Computed values

formula, symmetry, system, functional, remark, result
Si1 Ti1, No. 62, "Ni replacing Si (NiSi), rich limits set by the pure elements or spontaneous vacancies, ignoring other compounds", optB86b-vdW on r2SCAN geometries, not checked against measurements, "solution energy (Ti-rich, Ni from bulk Ni) -0.73 eV; solution energy (Si-rich, Ni from bulk Ni) 0.82 eV"
excess Na atom in non-crystalline Ni₆₀Nb₄₀, -, "relaxed from the largest voids, mean over sites", r2SCAN meta-GGA, not checked against measurements; a learned potential made the glass, solution energy (against bulk Na) 2.65 eV; solution energy at the easiest hop's saddle (against bulk Na) 4.71 eV
N3 Nb4, No. 139, "Pd replacing Nb (PdNb), the lowest of the inequivalent sites", RPBE on r2SCAN geometries, not checked against measurements, solution energy (against bulk Pd and bulk Nb) 2.38 eV
N1 Nb2, No. 162, "Sn replacing Nb (SnNb), rich limits set by the pure elements or spontaneous vacancies, ignoring other compounds", RPBE on r2SCAN geometries, not checked against measurements, "solution energy (Nb-rich, Sn from bulk Sn) 3.08 eV; solution energy (N-rich, Sn from bulk Sn) 1.86 eV"
an extra Zn atom in amorphous Ru72B28, -, "relaxed from the largest voids, mean over sites", r2SCAN meta-GGA, not checked against measurements; a learned potential made the glass, solution energy (against bulk Zn) 0.77 eV
Al1 C1 Ta2, No. 194, Nb replacing Al (NbAl), PBEsol on r2SCAN geometries, not checked against measurements, solution energy (against bulk Nb and bulk Al) 0.97 eV
N1 Ta1, No. 189, "Cd replacing Ta (CdTa), the lowest of the inequivalent sites", optB86b-vdW on r2SCAN geometries, not checked against measurements; may not be converged with the cell's size, solution energy (against bulk Cd and bulk Ta) 4.17 eV
amorphous HfAl2O5, -, "one H2 molecule, at one cell's lowest site, centred 2.39 Å from the nearest atom of the undisturbed glass, closest contact H to O 2.16 Å", r2SCAN+rVV10, "not checked against measurements; a learned potential made the glass; for the intact gas, which may also react with the glass", "solution energy (from the free gas, negative if bound) 0.13 eV; zero-point correction to the solution energy 0.14 eV"